First-principles data

clean GaAs(001) β2(2×4), reaction Al(CH3)3(g) → Al(CH3)2* + CH3* (dissociative adsorption) at the two atoms of one dimer (bare As and bare As), upper dimer, 2.55 nm² supercell | transition-state theory on RPBE//r²SCAN+rVV10 (remark: r2SCAN+rVV10 missed its lab check on barriers; a higher saddle may lie on the way) | log10(rate/s⁻¹) per free site from the gas at 1 Torr, 400 °C: -11.6 | log10(rate/s⁻¹) per free site from the gas at 1 Torr, 550 °C: -9.3 | log10(rate/s⁻¹) per free site from the gas at 1 Torr, 700 °C: -7.7
clean (2×1)-reconstructed Si0.75Ge0.25(001) under −1.0% epitaxial strain, matched to Si, reaction SiH4(g) → SiH3* + H* (dissociative adsorption) at the two atoms of one dimer (bare Ge and bare Ge), lateral cell area of 2.36 nm² | transition-state theory on rev-vdW-DF2//r²SCAN+rVV10 (remark: r2SCAN+rVV10 missed its lab check on barriers; one random arrangement of the alloy) | log10(rate/s⁻¹) per free site from the gas at 1 Torr, 400 °C: 0.1 | log10(rate/s⁻¹) per free site from the gas at 1 Torr, 600 °C: 0.9 | log10(rate/s⁻¹) per free site from the gas at 1 Torr, 800 °C: 1.4 | log10(rate/s⁻¹) per free site from the gas at 1 Torr, 1000 °C: 1.8 | log10 k_ads→TS (k in s⁻¹) at 400 °C: 7.3 | log10 k_ads→TS (k in s⁻¹) at 600 °C: 8.4
slab of Si(111) whose top-layer atoms are each capped with one H, etch step (*Si)GeHF2 + HCl(g) → *SiH + GeHClF2(g) (HCl breaking the last Ge-Si back bond), 1.15 nm² slab model | transition-state theory on RPBE//r²SCAN+rVV10 (remark: r2SCAN+rVV10 missed its lab check on barriers) | log10(r/s⁻¹) for barrier crossing per vacant site from the gas at 1 Torr and 25 °C: -29.5 | log10(r/s⁻¹) for barrier crossing per vacant site from the gas at 1 Torr and 250 °C: -15.8 | log10(r/s⁻¹) for barrier crossing per vacant site from the gas at 1 Torr and 600 °C: -8.3
clean Si(001)-2×1, with one Sb atom just under the site, reaction GeH4(g) → GeH3* + H* (dissociative adsorption) at the two atoms of one dimer (bare Si and bare Si), 2.36 nm² cell | transition-state theory on r²SCAN+rVV10 (remark: this method missed its lab check on barriers; a barrierless path may exist) | log10(rate/s⁻¹) per free site from the gas at 1 Torr, 400 °C: 2.8 | log10(rate/s⁻¹) per free site from the gas at 1 Torr, 600 °C: 2.8 | log10(rate/s⁻¹) per free site from the gas at 1 Torr, 800 °C: 2.9 | log10(rate/s⁻¹) per free site from the gas at 1 Torr, 1000 °C: 3.0 | log10 k_ads→TS (k in s⁻¹) at 400 °C: 9.4 | log10 k_ads→TS (k in s⁻¹) at 600 °C: 10.0
hydroxylated rutile SnO2(110) (4.7 terminal OH nm⁻², 4.7 bridging OH nm⁻²), reaction OH* + CF3COOH → O2CCF3* + H2O (surface group's replacement), lateral cell area of 1.29 nm² | transition-state theory on RPBE//r²SCAN+rVV10 (remark: not checked against measurements; sensitive to the slab's thickness) | log10(rate/s⁻¹) per free site from the gas at 1 Torr, 100 °C: -16.4 | log10(rate/s⁻¹) per free site from the gas at 1 Torr, 200 °C: -13.0 | log10(rate/s⁻¹) per free site from the gas at 1 Torr, 300 °C: -10.8 | log10(rate/s⁻¹) per free site from the gas at 1 Torr, 400 °C: -9.3 | log10 k_ads→TS (k in s⁻¹) at 100 °C: -5.0
hydroxylated (101) face of α-cristobalite (SiO2) bearing 4.9 Q³ silanols per nm², etch step (*O)3SiBr + HCl(g) → (*O)3SiCl + HBr(g) (HCl replacing Br), 1.63 nm² slab model | transition-state theory on rev-vdW-DF2//r²SCAN+rVV10 (remark: r2SCAN+rVV10 missed its lab check on barriers) | log10(r/s⁻¹) for barrier crossing per vacant site from the gas at 1 Torr and 25 °C: -21.3 | log10(r/s⁻¹) for barrier crossing per vacant site from the gas at 1 Torr and 250 °C: -11.1 | log10(r/s⁻¹) for barrier crossing per vacant site from the gas at 1 Torr and 600 °C: -5.6 | log10 of the elementary-step rate constant in s⁻¹ from the adsorbed state at T = 25 °C: -17.7 | log10 of the elementary-step rate constant in s⁻¹ from the adsorbed state at T = 250 °C: -4.8 | log10 of the elementary-step rate constant in s⁻¹ from the adsorbed state at T = 600 °C: 2.1
Ge(110) surface with all other surface sites capped by H, reaction Si3H8(g) → SiH(SiH3)2* + H* (dissociative adsorption) at two bonded surface atoms (bare Ge and bare Ge), lateral cell area of 1.36 nm² | transition-state theory on rev-vdW-DF2//r²SCAN+rVV10 (remark: r2SCAN+rVV10 missed its lab check on barriers) | log10(rate/s⁻¹) per free site from the gas at 1 Torr, 300 °C: -2.8 | log10(rate/s⁻¹) per free site from the gas at 1 Torr, 400 °C: -2.3 | log10(rate/s⁻¹) per free site from the gas at 1 Torr, 500 °C: -1.9 | log10 k_ads→TS (k in s⁻¹) at 300 °C: 5.3 | log10 k_ads→TS (k in s⁻¹) at 400 °C: 6.3 | log10 k_ads→TS (k in s⁻¹) at 500 °C: 7.0
Cl-terminated Si(001)-(2×1), reaction GeCl2(g) + Cl* → GeCl3* (insertion in a surface bond) at a surface Ge atom next to Si, lateral cell size 2.36 nm² | transition-state theory on HSE06-D3(BJ)//r²SCAN+rVV10 (remark: not checked against measurements) | log10(r/s⁻¹) per free site from the gas at 1 Torr and 400 °C: -1.3 | log10(r/s⁻¹) per free site from the gas at 1 Torr and 600 °C: -0.7 | log10(r/s⁻¹) per free site from the gas at 1 Torr and 800 °C: -0.3 | log10(r/s⁻¹) per free site from the gas at 1 Torr and 1000 °C: 0.0 | log10 surface reaction rate constant (s⁻¹, from the adsorbed state, 400 °C): 6.5 | log10 surface reaction rate constant (s⁻¹, from the adsorbed state, 600 °C): 7.6
bare AlAs(110), reaction AsH3(g) → AsH2* + H* (dissociative adsorption; AsH2 goes to the Al atom and H to the As atom) at two bonded surface atoms (bare Al and bare As), lateral cell area of 1.36 nm² | transition-state theory on ωB97M-V//r²SCAN+rVV10 (remark: r2SCAN+rVV10 missed its lab check on barriers; a higher saddle may lie on the way) | log10(rate/s⁻¹) per free site from the gas at 1 Torr, 400 °C: -2.0 | log10(rate/s⁻¹) per free site from the gas at 1 Torr, 550 °C: -1.1 | log10(rate/s⁻¹) per free site from the gas at 1 Torr, 700 °C: -0.4 | log10 k_ads→TS (k in s⁻¹) at 400 °C: 2.6 | log10 k_ads→TS (k in s⁻¹) at 550 °C: 4.4 | log10 k_ads→TS (k in s⁻¹) at 700 °C: 5.7
H-covered 4H-SiC(000-1) with bilayer steps, reaction SiCl2(g) + H* → SiHCl2* (insertion in a surface bond) at a surface Si atom at a step's edge, 2.62 nm² cell | transition-state theory on rev-vdW-DF2//r²SCAN+rVV10 (remark: not checked against measurements) | log10(rate/s⁻¹) per free site from the gas at 1 Torr, 1100 °C: 0.3 | log10(rate/s⁻¹) per free site from the gas at 1 Torr, 1350 °C: 0.6 | log10(rate/s⁻¹) per free site from the gas at 1 Torr, 1600 °C: 0.8 | log10 k_ads→TS (k in s⁻¹) at 1100 °C: 8.7 | log10 k_ads→TS (k in s⁻¹) at 1350 °C: 9.3 | log10 k_ads→TS (k in s⁻¹) at 1600 °C: 9.7
F/NH-terminated a-Si3N4 (4.3 F/nm², 4.3 NH/nm²), etch step (*N)2SiF2 + FNO(g) → (*N)SiF3 + *N(NO) (FNO breaking the Si-N back bond; once the site has reacted with 1 HF), cleavage of the 1.72 Å bond of the Si initially coordinated by F at 1.58 and 1.58 Å and N at 1.72 and 1.74 Å, cell area 1.16 nm² | transition-state theory on RPBE//r²SCAN+rVV10 (remark: r2SCAN+rVV10 missed its lab check on barriers; a lower path may exist; its edge-sharing tetrahedra may be unusually reactive; one patch of a glass that a learned potential made; one site of one small amorphous model; the surface is metastable, as it has a lower form) | log10(r/s⁻¹) for barrier crossing per vacant site from the gas at 1 Torr and 25 °C: -13.8 | log10(r/s⁻¹) for barrier crossing per vacant site from the gas at 1 Torr and 250 °C: -7.3 | log10(r/s⁻¹) for barrier crossing per vacant site from the gas at 1 Torr and 600 °C: -3.7
clean GaP(110), reaction SiH4(g) → SiH3* + H* (dissociative adsorption; SiH3 goes to the P atom and H to the Ga atom) at two bonded surface atoms (bare Ga and bare P), 1.25 nm² cell | transition-state theory on r²SCAN+rVV10 (remark: this method missed its lab check on barriers) | log10(r/s⁻¹) per free site from the gas at 1 Torr and 400 °C: -3.3 | log10(r/s⁻¹) per free site from the gas at 1 Torr and 550 °C: -2.2 | log10(r/s⁻¹) per free site from the gas at 1 Torr and 700 °C: -1.5 | log10 surface reaction rate constant (s⁻¹, from the adsorbed state, 400 °C): 3.4 | log10 surface reaction rate constant (s⁻¹, from the adsorbed state, 550 °C): 4.8 | log10 surface reaction rate constant (s⁻¹, from the adsorbed state, 700 °C): 5.8
GaN(000-1):H, reaction Al(CH3)3(g) + H* → Al(CH3)2* + CH4(g) (exchange with a surface group; the molecule's C atom bonds to the surface group's H atom, and the rest of the molecule stays on the surface) at a surface N atom, H coverage of 3/4 monolayer, surface supercell of 1.05 nm² | transition-state theory on rev-vdW-DF2//r²SCAN+rVV10 (remark: not checked against measurements) | log10(rate/s⁻¹) per free site from the gas at 1 Torr, 700 °C: 3.1 | log10(rate/s⁻¹) per free site from the gas at 1 Torr, 900 °C: 2.5 | log10(rate/s⁻¹) per free site from the gas at 1 Torr, 1100 °C: 2.1 | log10 k_ads→TS (k in s⁻¹) at 700 °C: 7.1 | log10 k_ads→TS (k in s⁻¹) at 900 °C: 8.2 | log10 k_ads→TS (k in s⁻¹) at 1100 °C: 9.0
clean (001) facet of m-HfO2, etch step PF3(g) → F (on 2 Hf) + PF2 (on 1 Hf and 1 O) (PF3 breaking its P-F bond), A = 1.06 nm² per surface cell | transition-state theory on rev-vdW-DF2//r²SCAN+rVV10 (remark: not checked against measurements; the surface is metastable, as it has a lower form) | log10(rate/s⁻¹) per free site, from the gas at 1 Torr and 600 °C: 4.0 | log10 k_ads→TS (s⁻¹) at 25 °C, adsorbed state as reactant: 11.1 | log10 k_ads→TS (s⁻¹) at 250 °C, adsorbed state as reactant: 11.6 | log10 k_ads→TS (s⁻¹) at 600 °C, adsorbed state as reactant: 11.8
fivefold-coordinated site on the α-AlF3 (01-12) surface, ligand transfer F* + SiCl4 → Cl* + SiFCl3, which hands Cl to a top Al atom (originally bonded to 5 F), A = 1.92 nm² per surface cell | transition-state theory on r²SCAN+rVV10 (remark: this method missed its lab check on barriers; the products lie above the transition state) | log10(rate/s⁻¹) per free site, from the gas at 1 Torr and 150 °C: 4.5 | log10(rate/s⁻¹) per free site, from the gas at 1 Torr and 250 °C: 3.7 | log10(rate/s⁻¹) per free site, from the gas at 1 Torr and 350 °C: 3.2 | log10 k_ads→TS (s⁻¹) at 150 °C, adsorbed state as reactant: 8.6 | log10 k_ads→TS (s⁻¹) at 250 °C, adsorbed state as reactant: 9.2 | log10 k_ads→TS (s⁻¹) at 350 °C, adsorbed state as reactant: 9.6
NiCl2(10-14), ligand transfer Cl* + HCOOH → HCOO* + HCl, which hands HCOO to a top Ni atom (originally bonded to 5 Cl), A = 1.44 nm² per surface cell | transition-state theory on ωB97M-V//r²SCAN+rVV10 (remark: r2SCAN+rVV10 missed its lab check on barriers; a lower path may exist; the products lie above the transition state) | log10(rate/s⁻¹) per free site, from the gas at 1 Torr and 150 °C: -0.1 | log10(rate/s⁻¹) per free site, from the gas at 1 Torr and 250 °C: 0.1 | log10(rate/s⁻¹) per free site, from the gas at 1 Torr and 350 °C: 0.3 | log10 k_ads→TS (s⁻¹) at 150 °C, adsorbed state as reactant: 1.0 | log10 k_ads→TS (s⁻¹) at 250 °C, adsorbed state as reactant: 3.2 | log10 k_ads→TS (s⁻¹) at 350 °C, adsorbed state as reactant: 4.8
fluorinated monoclinic ZrO2(-111) surface at a F coverage of 18.0 nm⁻², ligand transfer F* + TiCl4 → Cl* + TiFCl3, which hands Cl to a top Zr atom (originally bonded to 5 F and 3 O), A = 1.33 nm² per surface cell | transition-state theory on r²SCAN+rVV10 (remark: this method missed its lab check on barriers; a higher saddle may lie on the way; a lower path may exist; the products lie above the transition state; the starting site has a lower form; the surface is metastable, as it has a lower form) | log10(rate/s⁻¹) per free site, from the gas at 1 Torr and 150 °C: 1.3 | log10(rate/s⁻¹) per free site, from the gas at 1 Torr and 250 °C: 1.1 | log10(rate/s⁻¹) per free site, from the gas at 1 Torr and 350 °C: 1.0 | log10 k_ads→TS (s⁻¹) at 150 °C, adsorbed state as reactant: 3.5 | log10 k_ads→TS (s⁻¹) at 250 °C, adsorbed state as reactant: 5.4 | log10 k_ads→TS (s⁻¹) at 350 °C, adsorbed state as reactant: 6.7
amorphous Si2N2O with 1.7 NH2, 3.4 OH and 3.4 NH per nm², reaction NH2* + H2O2 → OOH* + NH3 (surface group's replacement), lateral cell area of 1.18 nm² | transition-state theory on ωB97M-V//r²SCAN+rVV10 (remark: not checked against measurements; its edge-sharing tetrahedra may be unusually reactive; one patch of a glass that a learned potential made) | log10(rate/s⁻¹) per free site from the gas at 1 Torr, 100 °C: -1.2 | log10(rate/s⁻¹) per free site from the gas at 1 Torr, 200 °C: -1.0 | log10(rate/s⁻¹) per free site from the gas at 1 Torr, 300 °C: -0.9 | log10(rate/s⁻¹) per free site from the gas at 1 Torr, 400 °C: -0.8 | log10 k_ads→TS (k in s⁻¹) at 100 °C: 1.4 | log10 k_ads→TS (k in s⁻¹) at 200 °C: 3.4
(100) HfF4 with one additional HfF4 unit, ligand transfer F* + BCl3 → Cl* + BFCl2, which hands Cl to the added Hf atom (originally bonded to 6 F), A = 1.52 nm² per surface cell | transition-state theory on rev-vdW-DF2//r²SCAN+rVV10 (remark: r2SCAN+rVV10 missed its lab check on barriers; a higher saddle may lie on the way) | log10(rate/s⁻¹) per free site, from the gas at 1 Torr and 150 °C: 2.4 | log10(rate/s⁻¹) per free site, from the gas at 1 Torr and 250 °C: 2.1 | log10(rate/s⁻¹) per free site, from the gas at 1 Torr and 350 °C: 1.9 | log10 k_ads→TS (s⁻¹) at 150 °C, adsorbed state as reactant: 9.9 | log10 k_ads→TS (s⁻¹) at 250 °C, adsorbed state as reactant: 10.7 | log10 k_ads→TS (s⁻¹) at 350 °C, adsorbed state as reactant: 11.3